Simulation summary

r²SCAN+rVV10 predicts that the (100) surface plane of tetragonal C4H6AgN3 in I-42d (outermost layer 2 H, subsurface NH2 (out of C2NH2), 2 C, 2 C (out of C2NH2) and 2 H) has an occupied surface-state level above the bulk VBM of 0.45 eV and an azimuthally averaged tensile surface stress of 0.1 N/m. r²SCAN+rVV10 predicts that W2N3 in P63/mmc has a vertical distance between the top and bottom atoms of a layer of 5.14 Å, a lattice strain on going from bulk to free-standing monolayer of 0.0 %, an interlayer distance in the bulk crystal of 7.70 Å and a closest atomic contact between neighboring layers of 3.06 Å. r2SCAN predicts that a statistically disordered mixed crystal of Cu2Hg0.25Fe0.75GeS4 in I-42m has a mean atomic volume of 18.8 Å3/atom. r²SCAN+rVV10 with HSE06 band edges gives 3R-MoS2 in R3m a p-type doping limit above the VBM of -1.49 eV and an n-type doping limit (E_CBM − EF) of -0.86 eV. r²SCAN+rVV10 gives a neutral Te vacancy in 2H-WTe2 in P63/mmc (Te-rich) a formation enthalpy of 2.78 eV. r²SCAN with HSE06 band edges predicts that a missing Ga atom (V_Ga) in cubic Ga4AsP3 in P-43m (in the growth that favours it most) (remark: further charges may be stable) has an E_form at the VBM (q = -3) of 6.01 eV. r2SCAN gives orthorhombic perovskite YScO3 a calculated direct band gap of 5.06 eV. r²SCAN+rVV10 predicts that the (201) surface plane of monoclinic Ca3MgNi2 in C2/m (outermost layer Ca, subsurface Mg and 2 Ni) has a vacuum work function of 2.82 eV.